DFT results

## orthorhombic MgZr3O (Cmcm)
DFT-PBEsol results
density: 5.78 g/cm³
energy above competing phases: 83 meV/atom
states at Fermi level: 0.57 per eV per atom

## Hf3InB2 (P63/mmc)
DFT-r2SCAN results
formation energy: -0.51 eV per atom

## HfPd12Sn3 (P4/mmm)
DFT-r2SCAN results
volume: 16.0 Å³ per atom

## (111)-oriented orthorhombic FeAlB surface (Cmcm), slab: large
the study of adsorption in BEEF-vdW (on RPBE's structures) results
spread of the adsorption energy of H over BEEF-vdW's ensemble: 0.07 eV
spread of the adsorption energy of CO over BEEF-vdW's ensemble: 0.12 eV
spread of the adsorption energy of H less that of CO over BEEF-vdW's ensemble: 0.09 eV

## tetragonal BeSnP2 (I-42d)
the study of doping limits (r2SCAN+rVV10, against HSE06's band edges) results
n-type doping limit below the conduction-band bottom: -0.01 eV
p-type doping limit above the valence-band top: -0.10 eV

## (11-21)-oriented hexagonal ScRuSn surface (P-62m), slab: large
DFT-r2SCAN results
adsorption energy of H by r2SCAN: -0.865 eV
adsorption energy of CO by r2SCAN: -2.42 eV
adsorption energy of H less that of CO by r2SCAN: 1.55 eV

## tetragonal HoFe4Al8 (I4/mmm)
DFT-r2SCAN results
density: 5.31 g/cm³
energy above competing phases: -28 meV/atom
states at Fermi level: 0.47 per eV per atom

## (211)-oriented tetragonal TiRh4 surface (I4/m)
DFT-r2SCAN results
work function: 4.07 eV

## (010)-oriented orthorhombic LaScO3 surface
the study of adsorption in HSE06 (starting from r2SCAN's structures) results
adsorption energy of F by HSE06: -0.026 eV

## BaSrLaBiO6 (P-1), (1-12) surface
DFT-r2SCAN results
ionization potential: 4.85 eV

## C6O10N10F2 (P21/c)
G0W0 from r2SCAN results
computed least direct gap by G0W0 with spin-orbit coupling: 5.48 eV
computed excess of the least direct gap over the band gap by G0W0 with spin-orbit coupling: 0.00 eV

## Sr2GaO3Br (P4/nmm)
DD-r2SCANH with spin-orbit coupling results
excess of the least direct gap over the band gap by DD-r2SCANH: 0.22 eV

## orthorhombic Zr4GaC2 (Cmcm)
DFT-PBEsol results
bulk modulus: 162 GPa

## TbO(NO3) (Aem2)
DFT-r2SCAN results
volume: 12.7 Å³ per atom

## cubic Zr3SnO8 (P-43m)
DFT-r2SCAN results
formation energy: -3.23 eV per atom

## orthorhombic Cu2BeGeS4 (Pmn21), nonmagnetic calculation
r2SCANh results
computed least direct gap: 1.82 eV
density: 4.08 g/cm³

## monoclinic CdGaF5 (C2/c), nonmagnetic calculation
DFT-r2SCAN results
volume: 13.6 Å³ per atom

## tetragonal TiAu2 (I4/mmm)
DFT-r2SCAN results
density: 14.49 g/cm³
energy above competing phases: 5 meV/atom
cohesive energy: 4.33 eV/atom
states at Fermi level: 0.41 per eV per atom

## half-Heusler ScAuSn (F-43m)
DFT-HSE06 results
net magnetic moment: 0.00 μB per atom

## hexagonal V2N, dilute Cr dopant
DFT-r2SCAN results
heat of solution of Cr: 0.60 eV
heat of solution of Cr at saturation: 0.60 eV
change of volume by one atom of Cr: -0.4 Å³

## triclinic Sr2BiV3O11 (P-1), neutral vacancy on the vanadium sublattice (v_V), under vanadium-rich conditions
DFT-r2SCAN results
formation energy: 11.10 eV

## monoclinic Ca2V2O7 (P21/c)
DFT-r2SCAN results
density: 3.08 g/cm³
energy above competing phases: 44 meV/atom
cohesive energy: 6.01 eV/atom

## tetragonal MnPt5In (P4/mmm), neutral vacancy on the Mn sublattice (V_Mn)
DFT-r2SCAN results
change of the net moment by a vacancy: -3.95 μB

## monoclinic Na2NiTiO4 (P2/m)
r2SCAN+U results
density: 4.30 g/cm³
energy above competing phases: 12 meV/atom
observed: Na2NiTiO4 (NaFeO2 type, R-3m): density 4.29 g/cm³ (X-ray density)

## MoPt15B16 (Cm)
DFT-r2SCAN results
bulk modulus: 206 GPa

## rhombohedral SnAs3 (R-3m)
DFT-r2SCAN results
volume: 24.4 Å³ per atom

## cubic Y3ScO6 (Ia-3)
DFT-r2SCAN results
net magnetic moment: 0.00 μB per atom

## orthorhombic Sc2TeS2 (Immm)
DFT-HSE06 results
computed least direct gap: 2.19 eV
computed band gap with spin-orbit coupling: 1.56 eV
density: 3.72 g/cm³
energy above competing phases: 26 meV/atom

## trigonal AlGeTe3 (P-31m)
r2SCAN+D4 results
shear modulus: 16 GPa
Young's modulus: 39 GPa

## double perovskite Ba2YBiO6 (Fm-3m)
DFT-HSE06 results
computed least direct gap: 3.97 eV

## tetragonal Mg2Rh5ZnB2 (P4/mbm)
DFT-r2SCAN results
density: 8.53 g/cm³
energy above competing phases: -74 meV/atom
cohesive energy: 5.08 eV/atom
states at Fermi level: 0.30 per eV per atom

## monoclinic Sr2MgTeO6 (C2/m)
G0W0 from r2SCAN results
computed band gap by G0W0: 5.74 eV